Computed values

[PET-OMat-S (machine-learned potential)] Ga₂AgAu₂ (space group P-3m1, no. 164): elastic constant C44 = 14.15 GPa, Poisson's ratio (Hill average) = 0.443, longitudinal speed of sound in a polycrystal = 2.858 km/s, transverse speed of sound in a polycrystal = 0.915 km/s, elastic Debye temperature = 115.4 K
[MACE-MPA-0 (machine-learned potential)] Sc2PtAg (space group P4/mmm): elastic constant C44 = 44.20 GPa, Poisson's ratio (Hill average) = 0.333, longitudinal speed of sound in a polycrystal = 3.995 km/s, transverse speed of sound in a polycrystal = 2.001 km/s, elastic Debye temperature = 250.1 K
[PET-OMat-S (machine-learned potential)] Ga₃ZnY₄ (space group P4/mmm, no. 123): elastic constant C44 = 54.97 GPa, Poisson's ratio (Hill average) = 0.308, longitudinal speed of sound in a polycrystal = 4.177 km/s, transverse speed of sound in a polycrystal = 2.200 km/s, elastic Debye temperature = 258.2 K
[PET-MAD-S 1.6 (machine-learned potential)] Au₂Pt₃ (space group P-3m1, no. 164): elastic constant C44 = 13.18 GPa, Poisson's ratio (Hill average) = 0.415, longitudinal speed of sound in a polycrystal = 3.400 km/s, transverse speed of sound in a polycrystal = 1.295 km/s, elastic Debye temperature = 172.7 K
[SevenNet-l3i5 (machine-learned potential)] SnZn₂AuSr (space group I4mm, no. 107): elastic constant C44 = 4.02 GPa, Poisson's ratio (Hill average) = 0.441, longitudinal speed of sound in a polycrystal = 2.870 km/s, transverse speed of sound in a polycrystal = 0.929 km/s, elastic Debye temperature = 109.7 K
[DFT-PBEsol] RuZrLiAs (space group F-43m, no. 216): elastic constant C44 = 87.46 GPa, Poisson's ratio (Hill average) = 0.317, longitudinal speed of sound in a polycrystal = 5.585 km/s, transverse speed of sound in a polycrystal = 2.893 km/s, elastic Debye temperature = 394.1 K
[MACE-MPA-0 (machine-learned potential)] In₂Pd₃Ge (space group P6/mmm, no. 191): elastic constant C44 = 30.06 GPa, Poisson's ratio (Hill average) = 0.331, longitudinal speed of sound in a polycrystal = 4.101 km/s, transverse speed of sound in a polycrystal = 2.063 km/s, elastic Debye temperature = 252.5 K
[PET-MAD-S 1.6 (machine-learned potential)] LaTiIr2Ga (space group I-4m2): elastic constant C44 = 23.62 GPa, Poisson's ratio (Hill average) = 0.404, longitudinal speed of sound in a polycrystal = 3.837 km/s, transverse speed of sound in a polycrystal = 1.543 km/s, elastic Debye temperature = 193.9 K
[PET-OMat-S (machine-learned potential)] Rh₂Ru₄WTa (space group P4/mmm, no. 123): elastic constant C44 = 196.1 GPa, Poisson's ratio (Hill average) = 0.283, longitudinal speed of sound in a polycrystal = 5.729 km/s, transverse speed of sound in a polycrystal = 3.152 km/s, elastic Debye temperature = 428.3 K
[PET-OMat-S (machine-learned potential)] Cu₄ScY₃ (space group P4/mmm, no. 123): elastic constant C44 = 36.34 GPa, Poisson's ratio (Hill average) = 0.301, longitudinal speed of sound in a polycrystal = 4.468 km/s, transverse speed of sound in a polycrystal = 2.382 km/s, elastic Debye temperature = 292.1 K
[DFT-PBEsol] PdOsAs (space group F-43m, no. 216): elastic constant C44 = 68.75 GPa, Poisson's ratio (Hill average) = 0.333, longitudinal speed of sound in a polycrystal = 5.032 km/s, transverse speed of sound in a polycrystal = 2.518 km/s, elastic Debye temperature = 335.7 K
[DFT-PBEsol] ordered Cd₀.₂₅Zn₀.₇₅S₀.₅Te₀.₅ (space group R3m, no. 160): elastic constant C44 = 18.04 GPa, Poisson's ratio (Hill average) = 0.326, longitudinal speed of sound in a polycrystal = 3.995 km/s, transverse speed of sound in a polycrystal = 2.028 km/s, elastic Debye temperature = 232.3 K
[PET-OMat-S (machine-learned potential)] Al₃Rh (space group P4/nmm, no. 129): elastic constant C44 = 13.15 GPa, Poisson's ratio (Hill average) = 0.385, longitudinal speed of sound in a polycrystal = 5.398 km/s, transverse speed of sound in a polycrystal = 2.333 km/s, elastic Debye temperature = 316.4 K
[MACE-MPA-0 (machine-learned potential)] GaNi₂Co (space group P4/mmm, no. 123): elastic constant C44 = 108.1 GPa, Poisson's ratio (Hill average) = 0.306, longitudinal speed of sound in a polycrystal = 5.500 km/s, transverse speed of sound in a polycrystal = 2.908 km/s, elastic Debye temperature = 428.6 K
[PET-OMat-S (machine-learned potential)] Cu₂AgTa (space group P4/mmm, no. 123): elastic constant C44 = 70.08 GPa, Poisson's ratio (Hill average) = 0.362, longitudinal speed of sound in a polycrystal = 4.116 km/s, transverse speed of sound in a polycrystal = 1.917 km/s, elastic Debye temperature = 260.4 K
[PET-OMat-S (machine-learned potential)] Al₂CoTi (space group P4/mmm, no. 123): elastic constant C44 = 122.3 GPa, Poisson's ratio (Hill average) = 0.239, longitudinal speed of sound in a polycrystal = 7.079 km/s, transverse speed of sound in a polycrystal = 4.143 km/s, elastic Debye temperature = 569.2 K
[MACE-MPA-0 (machine-learned potential)] Al₃NbTi₂ (space group P-6m2, no. 187): elastic constant C44 = 83.39 GPa, Poisson's ratio (Hill average) = 0.344, longitudinal speed of sound in a polycrystal = 6.569 km/s, transverse speed of sound in a polycrystal = 3.207 km/s, elastic Debye temperature = 419.0 K
[PET-OMat-S (machine-learned potential)] Ca4GeAs (space group P4/mmm): elastic constant C44 = 17.89 GPa, Poisson's ratio (Hill average) = 0.225, longitudinal speed of sound in a polycrystal = 4.952 km/s, transverse speed of sound in a polycrystal = 2.951 km/s, elastic Debye temperature = 313.0 K
[DFT-PBEsol] VMnInF₆ (space group P312, no. 149): elastic constant C44 = 10.42 GPa, largest spin moment on one atom = 4.322 μB, Poisson's ratio (Hill average) = 0.355, longitudinal speed of sound in a polycrystal = 3.632 km/s, transverse speed of sound in a polycrystal = 1.721 km/s, elastic Debye temperature = 226.6 K
[DFT-PBEsol] Pb3CdTe4 (space group P4/mmm): elastic constant C44 = 13.09 GPa, Poisson's ratio (Hill average) = 0.278, longitudinal speed of sound in a polycrystal = 3.103 km/s, transverse speed of sound in a polycrystal = 1.721 km/s, elastic Debye temperature = 179.9 K
[PET-OMat-S (machine-learned potential)] Na2ZnSnS4 (space group I-42m): elastic constant C44 = 5.11 GPa, highest zone-centre vibration of the computed cell = 326.5 cm⁻¹, Poisson's ratio (Hill average) = 0.391
[DFT (LDA)] GaBa₂SbO₆ (space group Fm-3m, no. 225): elastic constant C44 = 123.9 GPa, Poisson's ratio (Hill average) = 0.241, longitudinal speed of sound in a polycrystal = 6.582 km/s, transverse speed of sound in a polycrystal = 3.845 km/s, elastic Debye temperature = 544.1 K
[MACE-MPA-0 (machine-learned potential)] CuScSeTe (space group R-3m, no. 166): elastic constant C44 = 8.20 GPa, Poisson's ratio (Hill average) = 0.280, longitudinal speed of sound in a polycrystal = 3.048 km/s, transverse speed of sound in a polycrystal = 1.686 km/s, elastic Debye temperature = 191.3 K
[MACE-MPA-0 (machine-learned potential)] AlAuTi (space group P-6m2, no. 187): elastic constant C44 = 49.33 GPa, Poisson's ratio (Hill average) = 0.315, longitudinal speed of sound in a polycrystal = 4.676 km/s, transverse speed of sound in a polycrystal = 2.432 km/s, elastic Debye temperature = 315.9 K
[MACE-MPA-0 (machine-learned potential)] Co₃Ni₂Rh (space group P4/mmm, no. 123): elastic constant C44 = 146.7 GPa, Poisson's ratio (Hill average) = 0.272, longitudinal speed of sound in a polycrystal = 6.248 km/s, transverse speed of sound in a polycrystal = 3.497 km/s, elastic Debye temperature = 511.7 K
[PET-OMat-S (machine-learned potential)] In2Ga2TiN5 (space group R3m): elastic constant C44 = 50.21 GPa, Poisson's ratio (Hill average) = 0.305, longitudinal speed of sound in a polycrystal = 6.160 km/s, transverse speed of sound in a polycrystal = 3.263 km/s, elastic Debye temperature = 454.9 K
[MACE-MPA-0 (machine-learned potential)] ordered SnPbS₀.₅Se₁.₅ (space group R3m, no. 160): elastic constant C44 = 25.78 GPa, Poisson's ratio (Hill average) = 0.322, longitudinal speed of sound in a polycrystal = 3.202 km/s, transverse speed of sound in a polycrystal = 1.641 km/s, elastic Debye temperature = 179.7 K
[DFT (r2SCAN)] Sn₄GaZnCo₆ (space group P6/mmm, no. 191) (remark: doubtful): elastic constant C44 = 56.37 GPa, Poisson's ratio (Hill average) = 0.285, longitudinal speed of sound in a polycrystal = 4.936 km/s, transverse speed of sound in a polycrystal = 2.707 km/s, elastic Debye temperature = 353.4 K
[SevenNet-0 (machine-learned potential)] ordered KAl₀.₅In₀.₅Te₂ (space group I-42m, no. 121): elastic constant C44 = 4.81 GPa, Poisson's ratio (Hill average) = 0.293, longitudinal speed of sound in a polycrystal = 2.281 km/s, transverse speed of sound in a polycrystal = 1.234 km/s, elastic Debye temperature = 125.0 K
[MACE-MPA-0 (machine-learned potential)] Sn₄PtPd (space group P4/mmm, no. 123): elastic constant C44 = 15.30 GPa, Poisson's ratio (Hill average) = 0.375, longitudinal speed of sound in a polycrystal = 3.416 km/s, transverse speed of sound in a polycrystal = 1.527 km/s, elastic Debye temperature = 178.6 K
[SevenNet-l3i5 (machine-learned potential)] ZnHgMg₄Te₆ (space group P3m1, no. 156): elastic constant C44 = 10.81 GPa, Poisson's ratio (Hill average) = 0.340, longitudinal speed of sound in a polycrystal = 3.267 km/s, transverse speed of sound in a polycrystal = 1.609 km/s, elastic Debye temperature = 165.7 K
[PET-MAD-S 1.6 (machine-learned potential)] ScHfZn4 (space group P4/mmm): elastic constant C44 = 62.62 GPa, Poisson's ratio (Hill average) = 0.273, longitudinal speed of sound in a polycrystal = 4.302 km/s, transverse speed of sound in a polycrystal = 2.403 km/s, elastic Debye temperature = 312.1 K